Relaxed structures from a DFT study of the etch step (*N)2(*NH)SiF + H2O(g) → (*N)2SiF(OH)···*NH2 (H2O adding across the Si-N back bond (to *NH)) on amorphous Si3N4 with 4.3 NH2 and 4.3 NH per nm²

They can include metastable forms, forms that only their symmetry keeps from distorting, and reference structures, such as a clean host or a free molecule. Many lattices were held, and may come from another functional. Learned potentials proposed many of the starting structures, and made any amorphous part.

A slab (1 F, 28 H, 45 N, 1 O and 31 Si atoms), relaxed in r2SCAN+rVV10 with the first 39 atoms held:
106
Lattice="10.7284 0 0 0.5929 10.8538 0 0 0 25" pbc="T T F"
H 2.188 4.547 6
H 5.754 2.33 6.18
H 10.494 4.261 6.169
H 3.997 7.335 6.398
H 6.981 8.052 6.418
H 3.483 2.948 6.589
H 6.258 10.457 6.727
H 5.228 4.859 6.786
Si 1.007 4.577 6.898
H 1.956 8.568 7.009
H 10.335 1.802 7.179
N 3.734 6.919 7.282
Si 5.192 1.868 7.478
N 3.711 2.662 7.536
N 8.811 6.255 7.483
H 2.967 10.382 7.474
N 5.474 0.144 7.553
H 8.732 0.884 7.606
H 11.187 8.916 7.608
N 0.959 6.191 7.706
Si 7.428 7.49 7.714
N 8.138 0.096 7.828
Si 4.791 5.75 7.882
Si 2.231 7.385 7.867
N 10.335 8.554 8.019
N 1.193 3.546 8.275
Si 10.277 6.88 8.401
N 3.258 10.443 8.433
Si 10.619 2.415 8.501
N 6.178 6.616 8.522
Si 6.697 0.455 8.707
N 6.376 2.136 8.839
Si 2.889 3.427 8.774
Si 9.291 9.658 8.783
Si 8.696 4.95 8.914
N 7.897 8.588 8.904
N 9.094 3.269 8.985
N 3.942 4.813 9.137
N 2.371 7.853 9.543
Si 2.261 0.794 9.619
N 0.539 1.142 9.569
Si 3.487 9.259 9.629
Si 7.494 3.037 9.821
N 9.8 5.961 9.787
N 7.27 4.743 9.88
N 3.081 2.264 9.996
N 4.98 8.62 10.001
Si 6.637 8.915 10.043
Si 6.425 6.203 10.218
N 7.103 10.532 10.348
N 9.642 10.517 10.313
Si 3.921 5.095 10.825
N 3.425 10.555 10.804
Si 10.519 0.265 10.9
Si 1.965 7.063 11.1
N 7.048 7.587 11.101
N 5.014 6.282 11.248
N 2.292 5.338 11.262
N 7.764 2.475 11.441
Si 10.036 5.735 11.443
Si 8.425 10.308 11.516
Si 3.637 2.452 11.625
N 4.632 3.796 11.641
Si 4.698 7.941 11.623
N 0.971 9.679 11.603
N 10.52 4.104 11.831
N 11.111 7.042 11.761
N 3.031 7.99 12.14
N 4.735 1.264 12.193
N 10.454 1.349 12.279
Si 9.41 2.764 12.275
Si 4.371 10.701 12.258
Si 6.435 1.714 12.447
Si 1.461 4.259 12.396
Si 10.651 8.57 12.418
N 8.982 8.853 12.36
N 8.692 5.994 12.487
Si 7.934 7.513 12.547
N 2.206 2.688 12.572
H 4.944 4.088 12.561
N 5.248 9.275 12.59
Si 2.147 9.368 12.84
N 7.283 0.314 12.876
Si 1.253 1.399 13.238
N 2.939 10.838 13.311
H 8.792 5.487 13.357
H 5.82 9.157 13.417
F 6.264 2.722 13.699
H 7.682 0.141 13.795
N 8.929 3.024 13.931
N 1.613 4.988 13.942
N 0.865 8.812 13.868
H 1.401 5.971 14.045
H 8.082 3.554 14.087
N 7.127 7.666 14.059
H 9.698 3.355 14.507
H 6.618 6.9 14.475
H 0.944 8.198 14.664
N 0.754 1.854 14.822
H 1.356 4.448 14.757
H 7.574 8.239 14.761
H 8.656 1.56 14.93
H 10.728 1.289 15.208
O 8.622 0.738 15.494
H 1.521 1.849 15.487
H 8.096 0.986 16.26

A slab (1 F, 28 H, 45 N, 1 O and 31 Si atoms), relaxed in r2SCAN+rVV10 with the first 39 atoms held:
106
Lattice="10.7284 0 0 0.5929 10.8538 0 0 0 25" pbc="T T F"
H 2.188 4.547 6
H 5.754 2.33 6.18
H 10.494 4.261 6.169
H 3.997 7.335 6.398
H 6.981 8.052 6.418
H 3.483 2.948 6.589
H 6.258 10.457 6.727
H 5.228 4.859 6.786
Si 1.007 4.577 6.898
H 1.956 8.568 7.009
H 10.335 1.802 7.179
N 3.734 6.919 7.282
Si 5.192 1.868 7.478
N 3.711 2.662 7.536
N 8.811 6.255 7.483
H 2.967 10.382 7.474
N 5.474 0.144 7.553
H 8.732 0.884 7.606
H 11.187 8.916 7.608
N 0.959 6.191 7.706
Si 7.428 7.49 7.714
N 8.138 0.096 7.828
Si 4.791 5.75 7.882
Si 2.231 7.385 7.867
N 10.335 8.554 8.019
N 1.193 3.546 8.275
Si 10.277 6.88 8.401
N 3.258 10.443 8.433
Si 10.619 2.415 8.501
N 6.178 6.616 8.522
Si 6.697 0.455 8.707
N 6.376 2.136 8.839
Si 2.889 3.427 8.774
Si 9.291 9.658 8.783
Si 8.696 4.95 8.914
N 7.897 8.588 8.904
N 9.094 3.269 8.985
N 3.942 4.813 9.137
N 2.371 7.853 9.543
Si 2.205 0.774 9.622
N 0.483 1.08 9.589
Si 3.512 9.244 9.623
Si 7.538 2.998 9.776
N 9.826 5.937 9.775
N 7.283 4.706 9.916
N 3.059 2.23 10.006
N 5.033 8.665 10.067
Si 6.73 8.956 10.146
Si 6.477 6.21 10.216
N 7.021 10.667 10.305
N 9.58 10.424 10.414
Si 3.974 5.047 10.842
N 3.288 10.501 10.824
Si 10.513 0.118 10.966
Si 1.947 7.018 11.108
N 7.166 7.578 11.122
Si 7.722 0.428 11.25
N 8.113 2.147 11.172
N 2.344 5.301 11.284
N 5.067 6.254 11.252
Si 10.038 5.635 11.428
Si 3.648 2.38 11.643
N 4.659 3.705 11.614
Si 4.688 7.897 11.635
N 10.605 4.01 11.743
N 11.093 6.94 11.81
N 0.847 9.538 11.788
Si 9.524 2.68 12.165
N 3.022 7.931 12.151
N 4.55 1.109 12.349
N 10.511 1.241 12.317
Si 4.197 10.566 12.282
H 5.199 3.911 12.444
Si 1.496 4.204 12.391
N 8.661 5.769 12.416
N 2.224 2.622 12.605
N 5.224 9.219 12.621
Si 7.85 7.23 12.658
Si 10.619 8.363 12.665
N 7.277 0.269 12.936
Si 2.097 9.231 12.943
H 8.579 5.011 13.099
N 8.988 8.431 13.078
Si 1.265 1.337 13.275
H 8.594 9.341 13.319
N 2.86 10.714 13.4
H 8.05 0.57 13.534
Si 5.812 0.995 13.474
H 5.499 9.044 13.582
N 8.853 3.136 13.681
N 1.586 4.93 13.948
H 6.052 6.348 13.942
F 6.094 2.506 13.969
H 7.921 2.882 13.966
H 1.308 5.901 14.005
N 6.713 7.115 13.95
N 0.952 8.591 14.036
H 9.5 3.203 14.456
H 1.191 4.398 14.713
O 5.365 0.184 14.822
N 0.753 1.861 14.842
H 1.099 7.95 14.8
H 7.086 7.237 14.882
H 4.46 0.329 15.12
H 0.074 1.253 15.287
H 1.51 2.021 15.497

A slab (1 F, 28 H, 45 N, 1 O and 31 Si atoms), relaxed in r2SCAN+rVV10 with the first 39 atoms held:
106
Lattice="10.7284 0 0 0.5929 10.8538 0 0 0 25" pbc="T T F"
H 2.188 4.547 6
H 5.754 2.33 6.18
H 10.494 4.261 6.169
H 3.997 7.335 6.398
H 6.981 8.052 6.418
H 3.483 2.948 6.589
H 6.258 10.457 6.727
H 5.228 4.859 6.786
Si 1.007 4.577 6.898
H 1.956 8.568 7.009
H 10.335 1.802 7.179
N 3.734 6.919 7.282
Si 5.192 1.868 7.478
N 3.711 2.662 7.536
N 8.811 6.255 7.483
H 2.967 10.382 7.474
N 5.474 0.144 7.553
H 8.732 0.884 7.606
H 11.187 8.916 7.608
N 0.959 6.191 7.706
Si 7.428 7.49 7.714
N 8.138 0.096 7.828
Si 4.791 5.75 7.882
Si 2.231 7.385 7.867
N 10.335 8.554 8.019
N 1.193 3.546 8.275
Si 10.277 6.88 8.401
N 3.258 10.443 8.433
Si 10.619 2.415 8.501
N 6.178 6.616 8.522
Si 6.697 0.455 8.707
N 6.376 2.136 8.839
Si 2.889 3.427 8.774
Si 9.291 9.658 8.783
Si 8.696 4.95 8.914
N 7.897 8.588 8.904
N 9.094 3.269 8.985
N 3.942 4.813 9.137
N 2.371 7.853 9.543
Si 2.262 0.794 9.62
N 0.542 1.143 9.565
Si 3.487 9.259 9.631
Si 7.495 3.034 9.826
N 9.797 5.968 9.779
N 7.274 4.744 9.887
N 3.085 2.263 9.997
N 4.979 8.621 9.998
Si 6.636 8.919 10.042
Si 6.428 6.206 10.219
N 9.646 10.518 10.31
N 7.103 10.534 10.351
Si 3.935 5.079 10.827
N 3.422 10.555 10.811
Si 10.517 0.278 10.899
Si 1.981 7.047 11.099
N 7.02 7.601 11.118
N 5.015 6.274 11.249
N 2.313 5.322 11.291
N 7.768 2.459 11.437
Si 10.025 5.742 11.433
Si 8.431 10.305 11.515
Si 3.653 2.444 11.624
N 4.658 3.78 11.629
Si 4.718 7.938 11.622
N 0.965 9.69 11.612
N 0.396 7.03 11.745
N 10.513 4.107 11.775
N 3.038 7.983 12.138
N 4.74 1.256 12.209
N 10.466 1.37 12.27
Si 9.41 2.785 12.273
N 8.992 8.836 12.335
Si 4.371 10.697 12.27
Si 1.422 4.227 12.364
Si 10.654 8.552 12.386
Si 6.455 1.692 12.458
H 5.03 4.061 12.53
N 8.719 6.013 12.498
N 2.217 2.692 12.57
Si 7.936 7.508 12.557
N 5.238 9.271 12.604
Si 2.148 9.356 12.828
N 7.31 0.299 12.89
Si 1.263 1.39 13.245
H 8.546 5.267 13.173
N 2.928 10.825 13.321
H 5.839 9.153 13.412
F 6.311 2.684 13.719
H 7.836 0.169 13.765
N 8.978 3.322 13.848
N 0.862 8.771 13.865
N 1.272 4.804 14.001
H 0.838 5.716 14.095
N 7.119 7.689 14.061
H 8.325 2.825 14.436
H 9.752 3.696 14.384
H 2.128 4.795 14.544
H 6.689 6.892 14.509
H 1.003 8.041 14.552
H 7.581 8.274 14.746
H 10.291 10.019 14.775
N 0.806 1.645 14.893
H 9.786 0.619 15.143
O 9.733 10.738 15.13
H 0.654 2.613 15.155
H 1.477 1.237 15.532

A slab (1 F, 28 H, 45 N, 1 O and 31 Si atoms), relaxed in r2SCAN+rVV10 with the first 39 atoms held:
106
Lattice="10.7284 0 0 0.5929 10.8538 0 0 0 25" pbc="T T F"
H 2.188 4.547 6
H 5.754 2.33 6.18
H 10.494 4.261 6.169
H 3.997 7.335 6.398
H 6.981 8.052 6.418
H 3.483 2.948 6.589
H 6.258 10.457 6.727
H 5.228 4.859 6.786
Si 1.007 4.577 6.898
H 1.956 8.568 7.009
H 10.335 1.802 7.179
N 3.734 6.919 7.282
Si 5.192 1.868 7.478
N 3.711 2.662 7.536
N 8.811 6.255 7.483
H 2.967 10.382 7.474
N 5.474 0.144 7.553
H 8.732 0.884 7.606
H 11.187 8.916 7.608
N 0.959 6.191 7.706
Si 7.428 7.49 7.714
N 8.138 0.096 7.828
Si 4.791 5.75 7.882
Si 2.231 7.385 7.867
N 10.335 8.554 8.019
N 1.193 3.546 8.275
Si 10.277 6.88 8.401
N 3.258 10.443 8.433
Si 10.619 2.415 8.501
N 6.178 6.616 8.522
Si 6.697 0.455 8.707
N 6.376 2.136 8.839
Si 2.889 3.427 8.774
Si 9.291 9.658 8.783
Si 8.696 4.95 8.914
N 7.897 8.588 8.904
N 9.094 3.269 8.985
N 3.942 4.813 9.137
N 2.371 7.853 9.543
Si 2.26 0.793 9.62
N 0.538 1.143 9.568
Si 3.487 9.258 9.628
Si 7.493 3.036 9.825
N 9.801 5.963 9.784
N 7.271 4.744 9.883
N 3.083 2.262 9.996
N 4.979 8.62 9.999
Si 6.636 8.915 10.043
Si 6.427 6.204 10.218
N 9.641 10.512 10.311
N 7.101 10.532 10.352
Si 3.929 5.086 10.826
N 3.417 10.551 10.809
Si 10.508 0.279 10.899
Si 1.976 7.051 11.094
N 7.033 7.594 11.11
N 5.014 6.279 11.248
N 2.302 5.331 11.263
N 7.757 2.466 11.44
Si 10.035 5.729 11.443
Si 8.426 10.301 11.515
Si 3.644 2.447 11.625
N 4.643 3.788 11.641
Si 4.705 7.939 11.623
N 0.959 9.691 11.609
N 10.531 4.097 11.799
N 0.396 7.033 11.753
N 3.029 7.989 12.137
N 4.737 1.257 12.198
N 10.444 1.357 12.278
Si 9.404 2.79 12.285
Si 4.369 10.699 12.265
Si 6.442 1.702 12.449
Si 1.457 4.25 12.384
Si 10.649 8.554 12.383
N 8.985 8.838 12.35
N 8.719 6 12.496
N 2.212 2.684 12.57
H 4.963 4.078 12.56
Si 7.937 7.495 12.551
N 5.238 9.271 12.6
Si 2.149 9.371 12.82
N 7.3 0.307 12.883
Si 1.246 1.405 13.231
H 8.615 5.288 13.223
N 2.928 10.837 13.314
H 5.834 9.146 13.411
F 6.281 2.675 13.727
H 7.733 0.12 13.783
N 8.946 3.298 13.865
N 1.582 4.962 13.948
N 0.854 8.795 13.873
H 1.18 5.883 14.056
N 7.104 7.673 14.051
H 8.155 2.876 14.328
H 9.745 3.31 14.493
H 6.63 6.881 14.463
H 1.016 8.043 14.534
H 1.312 4.362 14.718
N 0.729 1.846 14.814
H 7.601 8.196 14.76
H 10.459 9.974 14.796
H 10.656 1.306 15.139
O 9.804 10.566 15.248
H 1.467 1.782 15.507
H 9.743 10.229 16.147

A slab (1 F, 28 H, 45 N, 1 O and 31 Si atoms), relaxed in r2SCAN+rVV10 with the first 39 atoms held:
106
Lattice="10.7284 0 0 0.5929 10.8538 0 0 0 25" pbc="T T F"
H 2.188 4.547 6
H 5.754 2.33 6.18
H 10.494 4.261 6.169
H 3.997 7.335 6.398
H 6.981 8.052 6.418
H 3.483 2.948 6.589
H 6.258 10.457 6.727
H 5.228 4.859 6.786
Si 1.007 4.577 6.898
H 1.956 8.568 7.009
H 10.335 1.802 7.179
N 3.734 6.919 7.282
Si 5.192 1.868 7.478
N 3.711 2.662 7.536
N 8.811 6.255 7.483
H 2.967 10.382 7.474
N 5.474 0.144 7.553
H 8.732 0.884 7.606
H 11.187 8.916 7.608
N 0.959 6.191 7.706
Si 7.428 7.49 7.714
N 8.138 0.096 7.828
Si 4.791 5.75 7.882
Si 2.231 7.385 7.867
N 10.335 8.554 8.019
N 1.193 3.546 8.275
Si 10.277 6.88 8.401
N 3.258 10.443 8.433
Si 10.619 2.415 8.501
N 6.178 6.616 8.522
Si 6.697 0.455 8.707
N 6.376 2.136 8.839
Si 2.889 3.427 8.774
Si 9.291 9.658 8.783
Si 8.696 4.95 8.914
N 7.897 8.588 8.904
N 9.094 3.269 8.985
N 3.942 4.813 9.137
N 2.371 7.853 9.543
Si 2.262 0.793 9.619
N 0.54 1.145 9.568
Si 3.488 9.259 9.627
Si 7.495 3.035 9.827
N 9.801 5.953 9.787
N 7.27 4.742 9.882
N 3.084 2.262 9.992
N 4.978 8.618 10.002
Si 6.637 8.913 10.042
Si 6.428 6.203 10.219
N 7.099 10.532 10.342
N 9.64 10.526 10.313
Si 3.926 5.094 10.824
N 3.424 10.552 10.806
Si 10.519 0.276 10.9
Si 1.963 7.065 11.097
N 7.046 7.588 11.103
N 2.304 5.344 11.282
N 5.014 6.283 11.253
N 7.763 2.469 11.448
Si 10.033 5.733 11.449
Si 8.419 10.314 11.51
Si 3.644 2.454 11.617
N 4.648 3.792 11.625
Si 4.695 7.942 11.624
N 0.969 9.686 11.593
N 11.104 7.054 11.727
N 10.518 4.1 11.843
N 4.731 1.264 12.198
N 3.024 7.986 12.152
N 10.474 1.349 12.287
Si 9.408 2.761 12.306
Si 4.369 10.701 12.261
Si 1.45 4.27 12.401
Si 10.644 8.568 12.384
N 8.977 8.859 12.353
Si 6.433 1.716 12.454
H 4.988 4.077 12.537
N 8.694 5.997 12.493
N 2.22 2.704 12.562
Si 7.934 7.513 12.551
N 5.244 9.273 12.593
Si 2.137 9.375 12.831
N 7.277 0.315 12.872
Si 1.275 1.418 13.235
H 8.773 5.46 13.348
N 2.932 10.838 13.31
H 5.808 9.14 13.425
F 6.247 2.727 13.701
H 7.585 0.031 13.796
N 8.942 2.954 13.948
N 1.462 5.071 13.928
N 0.836 8.821 13.863
H 2.125 5.825 14.048
N 7.118 7.679 14.059
H 8.039 3.305 14.223
H 6.638 6.894 14.475
H 9.099 0.9 14.634
H 9.684 3.186 14.597
H 0.939 8.094 14.562
H 10.328 10.333 14.707
N 0.849 1.937 14.826
H 1.406 4.493 14.755
H 7.591 8.225 14.768
O 9.136 0.091 15.177
H 0.199 1.338 15.332
H 1.677 2.051 15.403

A slab (1 F, 28 H, 45 N, 1 O and 31 Si atoms), relaxed in r2SCAN+rVV10 with the first 39 atoms held:
106
Lattice="10.7284 0 0 0.5929 10.8538 0 0 0 25" pbc="T T F"
H 2.188 4.547 6
H 5.754 2.33 6.18
H 10.494 4.261 6.169
H 3.997 7.335 6.398
H 6.981 8.052 6.418
H 3.483 2.948 6.589
H 6.258 10.457 6.727
H 5.228 4.859 6.786
Si 1.007 4.577 6.898
H 1.956 8.568 7.009
H 10.335 1.802 7.179
N 3.734 6.919 7.282
Si 5.192 1.868 7.478
N 3.711 2.662 7.536
N 8.811 6.255 7.483
H 2.967 10.382 7.474
N 5.474 0.144 7.553
H 8.732 0.884 7.606
H 11.187 8.916 7.608
N 0.959 6.191 7.706
Si 7.428 7.49 7.714
N 8.138 0.096 7.828
Si 4.791 5.75 7.882
Si 2.231 7.385 7.867
N 10.335 8.554 8.019
N 1.193 3.546 8.275
Si 10.277 6.88 8.401
N 3.258 10.443 8.433
Si 10.619 2.415 8.501
N 6.178 6.616 8.522
Si 6.697 0.455 8.707
N 6.376 2.136 8.839
Si 2.889 3.427 8.774
Si 9.291 9.658 8.783
Si 8.696 4.95 8.914
N 7.897 8.588 8.904
N 9.094 3.269 8.985
N 3.942 4.813 9.137
N 2.371 7.853 9.543
Si 2.26 0.795 9.619
N 0.54 1.146 9.571
Si 3.483 9.26 9.629
Si 7.496 3.031 9.824
N 9.801 5.96 9.785
N 7.273 4.74 9.89
N 3.086 2.261 9.994
N 4.977 8.628 10.002
Si 6.636 8.912 10.041
Si 6.425 6.201 10.219
N 7.098 10.529 10.34
N 9.64 10.534 10.313
Si 3.921 5.092 10.826
N 3.414 10.554 10.808
Si 10.515 0.286 10.908
Si 1.965 7.061 11.097
N 7.036 7.589 11.103
N 5.009 6.284 11.246
N 2.295 5.341 11.263
N 7.762 2.439 11.437
Si 10.032 5.737 11.448
Si 8.422 10.335 11.503
Si 3.637 2.451 11.624
N 4.638 3.793 11.639
Si 4.695 7.944 11.618
N 0.953 9.693 11.612
N 11.109 7.052 11.745
N 10.527 4.105 11.812
N 3.025 7.995 12.142
N 4.728 1.259 12.204
N 10.45 1.361 12.289
Si 9.409 2.792 12.3
Si 4.357 10.7 12.265
Si 6.424 1.735 12.446
Si 1.457 4.26 12.391
Si 10.631 8.568 12.396
N 8.958 8.867 12.359
N 8.722 6.019 12.507
N 2.209 2.691 12.564
H 4.94 4.086 12.563
Si 7.922 7.505 12.552
N 5.256 9.28 12.59
Si 2.136 9.371 12.832
N 7.348 0.379 12.904
Si 1.253 1.418 13.248
H 8.616 5.31 13.236
N 2.925 10.836 13.317
H 5.703 9.091 13.483
H 7.652 10.609 13.65
F 6.249 2.732 13.699
N 8.935 3.294 13.874
N 1.611 4.985 13.94
N 0.844 8.799 13.871
H 1.326 5.95 14.03
N 7.074 7.673 14.052
H 8.132 2.885 14.327
H 8.878 0.325 14.395
H 6.565 6.869 14.4
H 9.726 3.295 14.513
H 0.967 8.093 14.587
H 1.296 4.436 14.73
N 0.762 1.9 14.821
H 7.639 8.053 14.804
H 10.476 10.116 14.823
H 10.739 1.323 15.21
O 9.87 10.793 15.191
H 1.526 1.937 15.487

A slab (1 F, 28 H, 45 N, 1 O and 31 Si atoms), relaxed in r2SCAN+rVV10 with the first 39 atoms held:
106
Lattice="10.7284 0 0 0.5929 10.8538 0 0 0 25" pbc="T T F"
H 2.188 4.547 6
H 5.754 2.33 6.18
H 10.494 4.261 6.169
H 3.997 7.335 6.398
H 6.981 8.052 6.418
H 3.483 2.948 6.589
H 6.258 10.457 6.727
H 5.228 4.859 6.786
Si 1.007 4.577 6.898
H 1.956 8.568 7.009
H 10.335 1.802 7.179
N 3.734 6.919 7.282
Si 5.192 1.868 7.478
N 3.711 2.662 7.536
N 8.811 6.255 7.483
H 2.967 10.382 7.474
N 5.474 0.144 7.553
H 8.732 0.884 7.606
H 11.187 8.916 7.608
N 0.959 6.191 7.706
Si 7.428 7.49 7.714
N 8.138 0.096 7.828
Si 4.791 5.75 7.882
Si 2.231 7.385 7.867
N 10.335 8.554 8.019
N 1.193 3.546 8.275
Si 10.277 6.88 8.401
N 3.258 10.443 8.433
Si 10.619 2.415 8.501
N 6.178 6.616 8.522
Si 6.697 0.455 8.707
N 6.376 2.136 8.839
Si 2.889 3.427 8.774
Si 9.291 9.658 8.783
Si 8.696 4.95 8.914
N 7.897 8.588 8.904
N 9.094 3.269 8.985
N 3.942 4.813 9.137
N 2.371 7.853 9.543
Si 2.204 0.773 9.623
N 0.484 1.082 9.587
Si 3.511 9.245 9.624
Si 7.54 2.996 9.779
N 9.824 5.941 9.772
N 7.284 4.706 9.919
N 3.06 2.229 10.005
N 5.032 8.665 10.068
Si 6.729 8.957 10.145
Si 6.477 6.211 10.216
N 7.022 10.667 10.305
N 9.584 10.425 10.415
Si 3.978 5.043 10.841
N 3.287 10.501 10.825
Si 10.519 0.121 10.973
Si 1.947 7.011 11.112
N 7.162 7.58 11.122
N 8.118 2.142 11.175
Si 7.725 0.423 11.252
N 2.348 5.291 11.296
N 5.068 6.253 11.254
Si 10.027 5.64 11.422
Si 3.652 2.379 11.64
N 4.668 3.701 11.607
Si 4.687 7.897 11.635
N 10.589 4.015 11.731
N 11.092 6.929 11.819
N 0.843 9.529 11.786
Si 9.53 2.67 12.169
N 3.021 7.922 12.155
N 10.534 1.245 12.323
Si 4.191 10.565 12.289
N 4.547 1.107 12.352
H 5.259 3.888 12.405
Si 1.466 4.183 12.372
N 8.657 5.773 12.416
N 2.232 2.636 12.601
N 5.22 9.218 12.625
Si 7.844 7.232 12.658
Si 10.617 8.36 12.666
N 7.274 0.264 12.937
Si 2.091 9.225 12.942
H 8.541 4.99 13.065
N 8.984 8.428 13.079
Si 1.294 1.34 13.318
H 8.593 9.337 13.326
N 2.853 10.699 13.399
H 8.049 0.539 13.545
Si 5.811 0.996 13.476
H 5.472 9.042 13.592
N 8.857 3.161 13.672
H 6.06 6.324 13.929
N 6.704 7.104 13.948
F 6.103 2.511 13.957
H 7.965 2.842 14.012
N 1.328 4.789 13.998
N 0.949 8.582 14.036
H 0.935 5.722 14.065
H 9.5 3.391 14.417
H 2.198 4.772 14.52
O 5.366 0.197 14.83
H 1.103 7.934 14.793
N 0.984 1.808 14.927
H 7.08 7.215 14.881
H 0.875 2.799 15.106
H 4.504 0.431 15.193
H 0.409 1.237 15.528

A slab (1 F, 28 H, 45 N, 1 O and 31 Si atoms), relaxed in r2SCAN+rVV10 with the first 39 atoms held:
106
Lattice="10.7284 0 0 0.5929 10.8538 0 0 0 25" pbc="T T F"
H 2.188 4.547 6
H 5.754 2.33 6.18
H 10.494 4.261 6.169
H 3.997 7.335 6.398
H 6.981 8.052 6.418
H 3.483 2.948 6.589
H 6.258 10.457 6.727
H 5.228 4.859 6.786
Si 1.007 4.577 6.898
H 1.956 8.568 7.009
H 10.335 1.802 7.179
N 3.734 6.919 7.282
Si 5.192 1.868 7.478
N 3.711 2.662 7.536
N 8.811 6.255 7.483
H 2.967 10.382 7.474
N 5.474 0.144 7.553
H 8.732 0.884 7.606
H 11.187 8.916 7.608
N 0.959 6.191 7.706
Si 7.428 7.49 7.714
N 8.138 0.096 7.828
Si 4.791 5.75 7.882
Si 2.231 7.385 7.867
N 10.335 8.554 8.019
N 1.193 3.546 8.275
Si 10.277 6.88 8.401
N 3.258 10.443 8.433
Si 10.619 2.415 8.501
N 6.178 6.616 8.522
Si 6.697 0.455 8.707
N 6.376 2.136 8.839
Si 2.889 3.427 8.774
Si 9.291 9.658 8.783
Si 8.696 4.95 8.914
N 7.897 8.588 8.904
N 9.094 3.269 8.985
N 3.942 4.813 9.137
N 2.371 7.853 9.543
Si 2.208 0.775 9.625
N 0.486 1.082 9.589
Si 3.509 9.248 9.625
Si 7.537 2.999 9.776
N 9.823 5.938 9.775
N 7.283 4.707 9.917
N 3.065 2.229 10.007
N 5.033 8.671 10.073
Si 6.731 8.956 10.145
Si 6.473 6.209 10.216
N 7.021 10.666 10.304
N 9.582 10.425 10.408
Si 3.972 5.042 10.843
N 3.292 10.503 10.827
Si 10.515 0.117 10.965
Si 1.944 7.012 11.105
N 7.159 7.579 11.126
Si 7.728 0.43 11.24
N 8.112 2.148 11.17
N 2.339 5.295 11.277
N 5.062 6.255 11.252
Si 10.036 5.631 11.428
Si 3.65 2.373 11.65
N 4.658 3.703 11.619
Si 4.675 7.899 11.628
N 10.601 4.006 11.74
N 11.091 6.934 11.809
N 0.84 9.529 11.778
Si 9.523 2.677 12.165
N 3.014 7.926 12.15
N 10.506 1.237 12.318
Si 4.186 10.567 12.302
N 4.551 1.1 12.365
Si 1.494 4.197 12.388
N 8.663 5.771 12.424
H 5.194 3.911 12.451
N 2.218 2.614 12.599
N 5.211 9.208 12.643
Si 7.846 7.232 12.657
Si 10.615 8.358 12.658
N 7.293 0.267 12.926
Si 2.084 9.228 12.939
H 8.574 5.005 13.097
N 8.984 8.433 13.072
Si 1.261 1.332 13.279
H 8.592 9.355 13.268
N 2.838 10.707 13.392
H 8.068 0.591 13.511
Si 5.825 0.995 13.478
H 5.347 8.975 13.622
N 8.852 3.131 13.682
N 1.586 4.92 13.943
H 6.004 6.404 13.891
F 6.089 2.511 13.957
H 7.918 2.885 13.968
H 1.306 5.888 14.016
N 6.719 7.119 13.971
N 0.941 8.586 14.031
H 9.5 3.199 14.456
H 1.232 4.375 14.718
N 0.758 1.859 14.848
H 1.089 7.953 14.801
O 5.385 0.253 14.867
H 7.164 7.022 14.877
H 6.447 10.291 15.061
H 0.072 1.252 15.286
H 1.533 1.964 15.495

A slab (1 F, 28 H, 45 N, 1 O and 31 Si atoms), relaxed in r2SCAN+rVV10 with the first 39 atoms held:
106
Lattice="10.7284 0 0 0.5929 10.8538 0 0 0 25" pbc="T T F"
H 2.188 4.547 6
H 5.754 2.33 6.18
H 10.494 4.261 6.169
H 3.997 7.335 6.398
H 6.981 8.052 6.418
H 3.483 2.948 6.589
H 6.258 10.457 6.727
H 5.228 4.859 6.786
Si 1.007 4.577 6.898
H 1.956 8.568 7.009
H 10.335 1.802 7.179
N 3.734 6.919 7.282
Si 5.192 1.868 7.478
N 3.711 2.662 7.536
N 8.811 6.255 7.483
H 2.967 10.382 7.474
N 5.474 0.144 7.553
H 8.732 0.884 7.606
H 11.187 8.916 7.608
N 0.959 6.191 7.706
Si 7.428 7.49 7.714
N 8.138 0.096 7.828
Si 4.791 5.75 7.882
Si 2.231 7.385 7.867
N 10.335 8.554 8.019
N 1.193 3.546 8.275
Si 10.277 6.88 8.401
N 3.258 10.443 8.433
Si 10.619 2.415 8.501
N 6.178 6.616 8.522
Si 6.697 0.455 8.707
N 6.376 2.136 8.839
Si 2.889 3.427 8.774
Si 9.291 9.658 8.783
Si 8.696 4.95 8.914
N 7.897 8.588 8.904
N 9.094 3.269 8.985
N 3.942 4.813 9.137
N 2.371 7.853 9.543
Si 2.207 0.775 9.624
N 0.487 1.081 9.582
Si 3.509 9.248 9.626
Si 7.538 2.998 9.776
N 9.819 5.943 9.774
N 7.283 4.707 9.918
N 3.065 2.228 10.006
N 5.033 8.67 10.074
Si 6.731 8.957 10.146
Si 6.474 6.21 10.216
N 7.022 10.667 10.305
N 9.585 10.429 10.408
Si 3.976 5.038 10.842
N 3.29 10.503 10.829
Si 10.52 0.122 10.967
Si 1.945 7.006 11.11
N 7.159 7.578 11.127
Si 7.73 0.429 11.242
N 8.112 2.149 11.172
N 2.346 5.287 11.29
N 5.063 6.253 11.254
Si 10.025 5.637 11.423
Si 3.651 2.373 11.648
N 4.665 3.698 11.613
Si 4.676 7.899 11.629
N 10.586 4.015 11.732
N 11.09 6.928 11.811
N 0.837 9.529 11.779
Si 9.524 2.669 12.173
N 3.015 7.921 12.153
N 10.531 1.247 12.309
Si 4.179 10.566 12.309
N 4.546 1.1 12.369
H 5.257 3.886 12.41
Si 1.464 4.181 12.373
N 8.659 5.77 12.429
N 2.225 2.63 12.599
N 5.208 9.209 12.644
Si 7.846 7.233 12.659
Si 10.615 8.357 12.657
N 7.295 0.267 12.928
Si 2.08 9.224 12.939
H 8.589 5.009 13.113
N 8.984 8.433 13.072
Si 1.276 1.338 13.314
H 8.595 9.356 13.27
N 2.831 10.699 13.4
H 8.07 0.586 13.516
Si 5.825 0.995 13.478
H 5.357 8.983 13.622
N 8.866 3.131 13.694
F 6.089 2.515 13.947
H 6.032 6.378 13.901
H 7.935 2.856 13.964
N 1.35 4.789 13.995
N 6.719 7.12 13.975
N 0.944 8.572 14.03
H 0.863 5.673 14.088
H 9.517 3.064 14.47
H 2.24 4.865 14.475
H 1.107 7.905 14.768
O 5.377 0.252 14.862
N 0.815 1.807 14.893
H 7.17 7.045 14.88
H 6.487 10.331 15.098
H 1.125 2.719 15.201
H 0.865 1.118 15.629
